YCoB2O6 in #15 was studied in r2SCAN+U, where its net magnetic moment μ equals 0.00 Bohr magnetons per atom.
MgSb4Te4 in #166 was studied in r2SCAN+rVV10, where its incompressibility equals 31 GPa.